1. orthorhombic barium yttrium sulfide (Ba$_7$Y$_3$S$_2$) [Cmmm]: HSE calculated E$_{gap}$ 0.00 eV
2. tetragonal In$_4$Ga$_2$N$_3$As$_3$ [P-4m2]: r²SCAN calculated E$_{gap}$ 0.00 eV